Calculated properties

CdTi3C (Pm-3m) by PET-OMat-S (machine-learned potential) (remark: without LO-TO splitting) -> top optical phonon 643 cm⁻¹